1. LaRh3Si2 (P6/mmm): r²SCAN (remark: not checked against measurements; the lattice has imaginary phonons at 295 K in one or more functionals) S_F, summed over both spins 17.2 Å⁻², Fermi velocity averaged over the Fermi surface 8.28 ×10⁵ m/s, DOS at E_F 0.231 states/(eV atom)
2. iridium (Ir) (Fm3̄m), Sᵢ diffusion, at the top of the highest barrier on the 3D diffusion pathway, 4 Ir neighboring S: r²SCAN (remark: rough, from a coarse k-mesh) V_rel 21.7 Å³
3. uncovered monoclinic HfO₂ (1̄11), etch step *HfBr + HBr(g) → *HfBr-Br + H (on 1 O) (HBr splitting its H-Br bond; once the site has reacted with 1 HBr), 1.31 nm² slab cell: rev-vdW-DF2//r²SCAN+rVV10 (remark: not checked against measurements) E_ads before reaction (negative = bound) -0.68 eV
4. rutile magnesium fluoride, substitutional silicon impurity at the magnesium site (SiMg): r²SCAN with HSE06 band edges (remark: a further charge may be stable) highest stable charge state 2 e, lowest charge state that is stable 0.00 e
5. Ge (Fd-3m) doped with 0.781 at.% substitutional Al (3.4×10²⁰ cm⁻³), periodic neutral impurities, r2SCAN lattice of the undoped host, spin-orbit coupling neglected, conduction band minimum taken at the L point: LAK on r²SCAN geometries (remark: not checked against measurements) host-core-aligned shift of the valence band maximum (VBM) with doping 0.046 eV, retained spectral weight at the valence band maximum (VBM) 98 %, projection of the VBM state onto Al 0.9 %, ΔE_C on doping (host-core aligned) 0.029 eV, spectral weight retained by the conduction band edge 98 %, aluminum character of the conduction band edge 0.1 %
6. IGZO (InGaZnO₄) (P2/m), substitutional phosphorus impurity at the oxygen site (PO), no cation disorder, O site with first shell of 3 In + 1 Zn at mean distance 2.12 Å, net spin moment 1 μB in charge state +6 and 0 μB in charge state +5: DD-r²SCAN (remark: it has rearranged away from the named sites; one charge is never the lowest (negative U); an unsure charge correction; such values missed their lab check) vertical emission energy for radiative electron capture at charge state +6 2.06 eV, vertical excitation energy from the VBM to the defect level, initial charge state +6 2.02 eV
7. reaction AlCpCl2* → AlCl2* + (Cp)* on Al-terminated RuAl(100): harmonic transition-state theory on RPBE//rev-vdW-DF2 (remark: the saddle has no imaginary mode on a rigid slab; close to its periodic image, so may depend on the cell's size; the saddle is mainly another motion than the bond's breaking) log10 of the forward rate coefficient in s⁻¹ at 200 °C 2.7, log10 of the forward rate coefficient in s⁻¹ at 300 °C 4.3, log10 of the forward rate coefficient in s⁻¹ at 400 °C 5.4, log10 of the reverse rate coefficient in s⁻¹ per surface site at 300 °C, for unit coverages of the reacting species 5.4, log10 of the reactive sticking probability at 300 °C -3.1
8. adsorbate-free Mo(110) surface, ordered monolayer of the carboxylic acid C12H24O2 (R-COOH → RCOO* + ½ H2, R = undecyl), packing density 3.58 molecules/nm², 1 per supercell: optB88-vdW on rev-vdW-DF2 geometries (remark: not checked against measurements; a carboxylate has bent over, and binds through its carbon too) average reaction energy per adsorbate (uncoated surface and gas as reference, negative = favourable) -3.60 eV
9. gaseous SiCl3(StBu), name: (tert-butanethiolato)trichlorosilane: binary-encounter-Bethe (BEB) theory on Hartree-Fock orbitals with an ωB97M-V threshold (remark: not checked against measurements) electron-impact ionisation rate coefficient for Maxwellian electrons at kT = 2 eV 4.3e-16 m³/s, electron-impact ionisation rate coefficient for Maxwellian electrons at kT = 3 eV 3.9e-15 m³/s, electron-impact ionisation rate coefficient for Maxwellian electrons at kT = 5 eV 2.9e-14 m³/s, electron-impact ionisation rate coefficient for Maxwellian electrons at kT = 10 eV 1.6e-13 m³/s
10. loss of one F atom from adsorbed AlClF to the surface, forming AlCl* and F*, on Al-terminated Al₃Ta(110): RPBE//rev-vdW-DF2 activation energy from the adsorbed reactant 0.65 eV
11. a-Si:H supercell of composition H₁₂Si₁₀₈ (hydrogen atomic fraction 10%), one H2 molecule, lowest-energy solute site in one amorphous cell, centred 2.32 Å from the nearest atom of the solute-free host, minimum solute–host separation r(H–H) = 2.17 Å: r²SCAN+rVV10 (remark: not checked against measurements; a learned potential made the glass) gas insertion energy E_ins (w.r.t. the free gas, negative for binding) -0.07 eV, zero-point energy correction to the solution energy 0.06 eV
12. hydroxylated rutile SnO₂(110) with 4.7 terminal OH and 4.7 bridging OH per nm², reaction O-H* + In(NMe2)3 → O-In(NMe2)2* + HNMe2 (first ligand exchange), in-plane supercell area 1.29 nm²: HSE06-D3(BJ)//r²SCAN+rVV10 (remark: not checked against measurements; sensitive to the slab's thickness) overall reaction energy, from separated reactants to separated products -1.34 eV, reaction energy ΔE, separated reactants → adsorbed products (before desorption) -2.73 eV, desorption energy of the gas-phase product 1.39 eV
13. an isolated pair of neutral Cr and Br atoms, lowest electronic state found, head-on collision, by centre-of-mass energy: scalar-relativistic MP2 (remark: not checked against measurements) r_min at 1 eV 1.746 Å, r_min at 3 eV 1.673 Å, r_min at 10 eV 1.516 Å, r_min at 30 eV 1.299 Å, r_min at 300 eV 0.795 Å, r_min at 1000 eV 0.555 Å
14. wurtzite AlN with Dy on 8.33% of the cation sites, stress-free, one quasi-random Al44Dy4N48 cell: LDA (remark: the same calculation in r2SCAN+rVV10 missed its lab check) electromechanical coupling coefficient k_t² 9.9 %
15. low quartz (silica), carbon–germanium defect pair (CSi–GeSi), charge -1, spin 1/2, about C1 symmetry, nucleus: O with 1 Si at 1.60 Å and 1 Ge at 1.90 Å, 1.9 Å from the atom with the most spin: HSE06 (remark: this charge is never the stable one) principal component of A(¹⁷O) with the smallest absolute value -84.5 MHz, principal component of A(¹⁷O) with the second-largest magnitude -85.1 MHz, ¹⁷O A-tensor eigenvalue of largest magnitude -176 MHz, core-polarisation term of the isotropic ¹⁷O HFCC 23.8 MHz
16. V_O–2F complex near the interface of a-HfO₂ on a-InGa₃Zn₂O₈, at a depth of 2.5 Å in amorphous InGa₃Zn₂O₈ from interface 1: HISS (remark: one site in one model; not checked against measurements) binding energy against dissociation into 2 free F atoms (positive = bound), with charge 0 conserved 9.02 eV, passivation energy gain relative to 2 free F atoms (positive = bound), for the Fermi level at E_C in a-InGa₃Zn₂O₈ 9.02 eV
17. boron nitride (BN) (F4̄3m), boron–nitrogen divacancy (VB–VN), charge -1, spin 1/2, about Cs symmetry, nucleus: B with 4 N at 1.48 to 1.60 Å, 3.04 Å from the atom with the most spin, mean of 2 alike: r²SCAN on HSE06 geometries (remark: in a test radical the isotropic part was over 25% off the all-electron value) ¹¹B Fermi contact term A_iso -4.73 MHz, A_dip(¹¹B) (A∥ = A_iso + 2A_dip) 0.67 MHz
18. CH₃OH* on Ni/Si-terminated NiSi(111): rev-vdW-DF2 minimum adsorbate–surface O–Si distance 1.92 Å, longest carbon-hydrogen bond length in the adsorbate 1.10 Å, C-O bond length of the adsorbed species 1.47 Å, O-H bond length of the adsorbed species 0.99 Å
19. gaseous LaCp, name: (cyclopentadienyl)lanthanum: ωB97M-V//ωB97X-D3(BJ) (remark: not checked against measurements; a ground state's spin is unsure; spin-contaminated) ionization energy (adiabatic) 4.76 eV, vertical electron affinity (VEA) 0.52 eV, electron affinity E(optimized neutral) − E(optimized anion) 0.56 eV
20. InMe3 adsorbed on θ-TaN(0001), with a full layer of NH in the places of the next N, coverage 1.12 per nm², intact: r²SCAN+rVV10 (remark: an idealized termination) minimum nonbonded In(ads)···Ta(surf) distance 4.00 Å
21. amorphous indium zinc oxide with an atomic In:Zn ratio of 1:2, O atom (neighbours Zn at 2.04 Å (which has 4 O), In at 2.06 Å (4 O), In at 2.13 Å (4 O); 1.87 Å from the defect) at an O vacancy (charge +2; the missing O was bonded to 4 In; nearest metals In at 2.1 Å, In at 2.2 Å, In at 2.4 Å, In at 2.8 Å and Zn at 3.0 Å): r²SCAN ΔSCF (remark: not checked against measurements; a learned potential made the glass; includes a lasting rearrangement of the glass; without the cell's charged background, about 0.2 eV higher per unit of positive charge) XPS chemical shift ΔE_b of the O 1s level relative to its mean in the defect-free film 0.43 eV
22. amorphous In-Ga-Zn-O (In:Ga:Zn = 1:1:2), 10 O atoms (those within 4 Å of the defect) at an O vacancy holding one H (charge +1; as H on metal; the missing O was bonded to 1 Ga and 2 Zn; nearest metals Ga at 1.8 Å, Zn at 2.0 Å, Zn at 2.5 Å, Zn at 3.5 Å and Zn at 3.7 Å): r²SCAN (remark: not checked against measurements; a learned potential made the glass; without the cell's charged background, about 0.2 eV higher per unit of positive charge) average initial-state O 1s BE shift vs. the same atoms in the defect-free cell 0.19 eV
23. Pca2₁ Hf₀.₅Zr₀.₅O₂ with Y on 6.25% and Ta on 6.25% of the cation sites, ε_biax = -2%, (001) film, one Hf₁₄Zr₁₄Y₂Ta₂O₆₄ SQS, monodomain, axes: 1 long, 3 along P (P = 0 in fluorite): r²SCAN+rVV10 (remark: not checked against measurements) substrate-clamped piezoelectric constant d33,f in the out-of-plane direction -2.28 pm/V
24. gas-phase ion-pair formation e⁻ + AlCpH → AlCp⁺ + H⁻ + e⁻: CCSD(T)//ωB97X-D3(BJ) (remark: not checked against measurements) 0 K thermochemical threshold energy 8.05 eV